Simulation summary

| Crystal | Space group | System | experimental value | Functional | Remark | Electron band mass [m_0] |
|---|---|---|---|---|---|---|
| C8H20Cl4Se2Sn | P21/c | at 1 GPa | - | r2SCAN+D3(BJ)-ATM | - | 1.81 |
| chrysene (C18H12) | - | at a pressure of 1.5 GPa | - | SCAN+rVV10 | - | 1.09 |
| La4PtO8 | Cmmm | on the lattice of La4NiO8 | - | r2SCAN+rVV10 | - | 0.55 |
| MoW2Se4Te2 | P3m1 | - | - | TASK | - | 0.44 |
| C8H10ClNO | P-1 | - | - | HSE06+D3 | - | 3.25 |
| Sn2TeSe6 | P-31m | - | - | TASK | - | 0.47 |
| TaGaPb4O8 | Cmmm | same cell size and shape as Ba4GaTaO8 | - | GGA-PBEsol | - | 0.39 |
| SnMgSi2O7 | C2 | - | - | GGA-PBEsol | - | 0.44 |
| CH4N2O | P21212 | at a pressure of 0.5 GPa | - | HSE06+D3(BJ) | - | 1.01 |
| C14H4Br10 | P-1 | at 1 GPa | - | rVV10 | - | 0.61 |
| C4H6N4O3S2 | P-1 | - | - | r2SCAN+D3(BJ) | - | 2.94 |
| C10H8I2N2Pd | C2/c | - | - | TASK | doubtful | 2.64 |
| Pb7S2SeTe4 | R3m | - | - | GGA-PBEsol | doubtful | 0.12 |
| TaNa3Se3Te | Cmc21 | - | - | GGA-PBEsol | - | 1.07 |
| C6H2B2Cl2Se4 | P-1 | biaxially strained by -3% in the (001) plane, cell otherwise fixed | - | r2SCAN+D3(BJ) | - | 1.11 |
| Mg2PbSnSe2Te2 | P3m1 | biaxially strained by -3% in the (0001) plane, cell otherwise fixed | - | r²SCAN | - | 0.41 |
| Cd2Mg2S3Se | R3m | - | - | PBEsol+D3 | - | 0.17 |
| Ga2BaGeO6 | R-3 | - | - | r²SCAN | - | 0.38 |
| C10H10Cl2HgN6O2 | P-1 | at a pressure of 6 GPa | - | r2SCAN+rVV10 | - | 3.99 |
| Sr4PSbICl | P1 | - | - | SG4 | - | 0.52 |
| As2S2Se | R3m | same cell size and shape as Sb2S2Se | - | rev-vdW-DF2 | doubtful: the gap is so narrow that the bands may be inverted | 0.18 |
| BiCaCsBr6 | P-31c | - | - | GGA-PBEsol | - | 2.17 |
| Si2HCl5 | P21/c | at a pressure of 1.5 GPa | - | rVV10 | doubtful | 2.02 |
| CuAu-ordered CuGaS2 | P-4m2 | - | CuGaS2 (I-42d): electron mass = 0.13 m_e (phase-shift-difference) | GGA-PBEsol | - | 0.10 |